Computed values

According to PBEsol, the Fe<sub>Ni</sub> defect in NiAl (nickel monoaluminide) (space group No. 166) (+1.6% (0001) biaxial strain ({111} of the parent cubic lattice), 1 out of 16 replaced) (remark: doubtful: it includes the strain energy of another functional's geometry) has a substitution energy of 0.73 eV.
At the HSE06 level, the V<sub>Nb</sub><sup>×</sup> defect in layered lithium niobite (32-site supercell) (remark: doubtful: the step to a band edge, which was taken from another method's bands, may not hold here) shows a calculated E<sub>LUMO</sub> − E<sub>HOMO</sub> of 0.000 eV.
At the PBEsol level, Al<sub>5</sub>InGa<sub>2</sub>N<sub>8</sub> (space group No. 8) shows an average volume per atom of 11.3 Å^3/atom.
According to PBE0@PBE, the As<sub>P</sub><sup>×</sup> defect (site 3 of 5) in a sheet of Ge<sub>5</sub>SiAsP<sub>5</sub> (36-site supercell) (remark: doubtful) has an ionization potential of 6.36 eV.
According to PBE, the (101) surface of Bi<sub>2</sub>O<sub>2</sub>Se (bismuth oxyselenide) (space group No. 139) (d<sub>slab</sub> = 7.5 Å) has a conduction band minimum below the vacuum level of 3.05 eV.
At the PBE+D3(BJ) level, an ultrathin sheet of InGaSeTe (space group No. 160) (2L) (remark: doubtful) shows a conduction band minimum below the vacuum level of 3.78 eV.
According to PBE, Sn substituting for As (site 5 of 5) in Ga3Al3PAs5 (space group P3m1) (6.67% Sn) (remark: doubtful: the moment doesn't fit the electron count, so bands are partly filled on this k-mesh) has a total spin magnetic moment of the cell of 0.556 Bohr magnetons and a largest local spin magnetic moment μ<sub>spin</sub> of 0.107 Bohr magnetons.
According to MACE-MPA-0 (machine-learned potential), the (11-20) SnPbSi<sub>6</sub> surface (space group No. 160) (d<sub>slab</sub> = 4.1 Å) has a surface energy of 0.57 J m⁻².
At the PET-OMat-S (machine-learned potential) level, Al<sub>2</sub>Ga<sub>3</sub>BN<sub>6</sub> (space group No. 156) shows an elastic stiffness coefficient c<sub>44</sub> of 110.4 GPa, a highest Gamma-point phonon wavenumber of the calculated cell of 816.4 cm-1, an excess enthalpy over a mechanical mixture of P3m1 AlB<sub>2</sub>N<sub>3</sub> and P3m1 AlGa<sub>2</sub>N<sub>3</sub> of 53.42 meV/atom, a ν (Hill average) of 0.231, an empirical-model Hv of 19.32 GPa and a polycrystalline longitudinal sound velocity of 8.711 km/s.
At the PBEsol level, the (11-20) surface of Sc2CuGeN4 (space group P-6m2) (6.8 Å film) shows an ionization potential of 4.01 eV.
In the lab, GaP (F-43m) shows an electron affinity of 3.7 eV. At the HSE06@PBE level, the (10-10) wurtzite gallium(III) phosphide surface (d<sub>slab</sub> = 10.1 Å) shows a conduction band minimum below the vacuum level of 3.52 eV.
In the lab, bulk MgO (rock-salt, Fm-3m) shows a band gap of 7.8 eV (approximate). According to HSE06, the (110) surface of MgO (magnesia) (space group No. 225) (d<sub>slab</sub> = 7.5 Å) has a calculated energy gap of 3.26 eV.